Calculated properties

At the r2SCAN+rVV10 level, AuNaTe (P63/mmc) shows a stiffness coefficient c11 of 108 GPa, a stiffness coefficient c12 of 76.0 GPa, a stiffness coefficient c13 of 13.6 GPa, a stiffness coefficient c33 of 31.1 GPa and a stiffness coefficient c44 of 7.2 GPa. According to r2SCAN+SOC, Ag2GeS3 (Cc) has a VB spin splitting of 2 meV, a valence-band spin-splitting coefficient α of 0.08 eV Å, a SOC-induced conduction-band spin splitting of 0.00 meV and a conduction-band spin-splitting constant α of 0.08 eV Å. According to DFT (r2SCAN), Zr2HfMgN4 (P2/m) has a mean Mg Bader volume of 4.8 Å³, a mean Hf Bader volume of 10.8 Å³, a mean Zr Bader volume of 11.2 Å³ and a mean N Bader volume of 13.7 Å³. According to hybrid DFT (HSE06), CaSeO4 (calcium selenate) (Cmcm) has a calculated E_gap of 5.9 eV. At the DFT (r2SCAN) level, InMn2Ti3 (P4/mmm) shows a CIE L* of 82, a CIELAB a* of -1, a b* coordinate in CIELAB colour space of -1 and a metric chroma C*ab of 2. At the r2SCAN+rVV10 level, In2ScTlCl6 (R-3) shows a DOS effective mass md* of the conduction band of 1.6 m_e, a conduction-band effective DOS at 300 K of 4.9e+19 per cm³, an energy difference between the first and second conduction bands of 0.21 eV, a hole effective mass mp* of 3.4 m_e, a mdh* of 5.0 m_e and an effective density of states for holes at T = 300 K of 2.8e+20 per cm³. According to DFT (r2SCAN), VThO4F (C2/m) has an O 2p orbital occupancy per atom of 4.7, a band center ε_2p − E_VBM of occupied O states of -1.96 eV, a F 2p orbital occupancy per atom of 5.5 and a band center ε_2p − E_VBM of occupied F states of -2.88 eV. At the r2SCAN shifted to the HSE06 gap level, AuSiP (R3m) shows a refractive index perpendicular to the c axis at 589 nm of 3.94 and an index of refraction for c-polarized light (589 nm) of 3.97.